First-principles data

According to r²SCAN on r²SCAN+rVV10 geometries, one He atom in amorphous SiO2 of low density (at one cell's bottleneck, centred 2.83 Å from the nearest atom of the undisturbed glass, closest contact He to O 2.85 Å) (remark: not checked against measurements; the glass is a bond-switching model; what the saddle joins is unconfirmed) has an ETS − E_gas for permeation (TS: highest point of the easiest path through the glass, gas: free-gas reference state) of 0.01 eV and an Ea for diffusion (highest transition state on the easiest route through the glass vs. the most stable site) of 0.02 eV.